| Formula | Symmetry | Theory | Result | observed |
|---|---|---|---|---|
| 6-MnP4 | - | hybrid DFT (HSE06) | theoretical least direct gap 1.71 eV; theoretical band gap with spin-orbit coupling 1.63 eV | band gap 0.54 eV (triclinic 6-layer (6L), single crystal, 300 to 420 K, thermal gap, twice the resistivity activation energy, resistivity vs temperature) |
| CeK2TeO6 | No. 225 | hybrid DFT (HSE06) | theoretical least direct gap 3.51 eV; theoretical band gap with spin-orbit coupling 3.30 eV; theoretical least direct gap with spin-orbit coupling 3.41 eV | - |
| CrHg2Cs2Br4 | No. 139 | hybrid DFT (HSE06) | theoretical least direct gap 2.31 eV; theoretical band gap with spin-orbit coupling 2.20 eV | - |
| TlAg2AsSe4 | I222 | hybrid DFT (HSE06) | theoretical least direct gap 0.91 eV; theoretical band gap with spin-orbit coupling 0.56 eV; theoretical least direct gap with spin-orbit coupling 0.92 eV | - |
| Ba2SiS4 | P21/m | hybrid DFT (HSE06) | theoretical least direct gap 4.15 eV; theoretical band gap with spin-orbit coupling 4.11 eV | - |
| Cs3VO10S2 | No. 13 | hybrid DFT (HSE06) | theoretical least direct gap 4.86 eV; theoretical band gap with spin-orbit coupling 4.86 eV | - |
| VMgF6 | No. 5 | hybrid DFT (HSE06) | theoretical least direct gap 3.23 eV | - |
| Pb2Rb3I2Br5 | No. 139 | hybrid DFT (HSE06) | theoretical least direct gap 2.51 eV; theoretical band gap with spin-orbit coupling 1.53 eV; theoretical least direct gap with spin-orbit coupling 1.53 eV | - |